DFT results

crystal	symmetry	system	method	conduction band minimum below the vacuum level [eV]
(011̄2)-oriented B₆O surface	R3̄m	terminated by B over 2 B, from the bulk band edges	r2SCAN	3.8